First-principles data

At the HSE06 level, Cs₃FeI₃Br₂F (#7) shows a volume of 42.0 Å3/atom.
According to r2SCAN, MgZn₃S₄ (#139) has a rigidity modulus of 54 GPa and an E-modulus of 135 GPa.
According to r2SCAN, CuGa₂Si₂N₅ (#5) has a magnetic moment per atom of 0.00 μB/atom.
At the r2SCAN level, YMo₂N₅ (#5) shows a ΔE_f of -0.76 eV per atom.
According to r²SCAN+U+rVV10, YBiCoO₆ (#149) has a ΔE_f of -1.77 eV per atom.
According to r2SCAN, Na₃Os₅Pb₂ (#164) has a volume of 22.9 Å3/atom.
At the r2SCAN level, ScRhCu₂ (#28) shows a ρ_calc of 8.10 g/cm^3, a formation energy with respect to competing phases of 48 meV per atom, a crystal binding energy relative to isolated atoms of 4.80 eV per atom and a N(E_F) of 0.31 per eV per atom.
According to r²SCAN+rVV10, HgAs2 (P-3m1) has a magnetic moment per atom of 0.00 μB/atom.
According to r2SCAN, K₄(S₂)(CO₃) (#38) has a ρ_calc of 2.25 g/cm^3, a formation energy with respect to competing phases of 63 meV per atom and a crystal binding energy relative to isolated atoms of 4.07 eV per atom.
At the r2SCAN level, GaGeO₃ (#162) (no spin) shows a ΔE_f of -1.82 eV per atom.
At the r2SCAN level, Mn₂CoGa₂ (#139) shows a volume of 13.3 Å3/atom.
According to r²SCAN+U, WMoO4 (Cmmm) has an energy lowering from the most stable collinear to a spiral spin structure of 0.0 meV per magnetic atom, a spin-spiral rotation angle per unit length of 0 ° per nm, a deviation from collinearity of the nearest mutually rotated spins in the spin spiral of 0.00 ° and a fraction of the spin-twist energy cost canceled by competing exchange interactions of 75 %.
According to r²SCAN+rVV10, Hg₂ZnS₃ (#19) has a volume of 23.1 Å3/atom.
According to r²SCAN+rVV10, Rb₂K₂ZrPo₄ (#19) has a magnetic moment per atom of 0.00 μB/atom.
At the r2SCAN level, NiGe₄ (#139) shows a ΔE_f of 0.09 eV per atom.
At the r2SCAN level, Mn₄BeAlB₄ (#47) shows a B_0 of 138 GPa.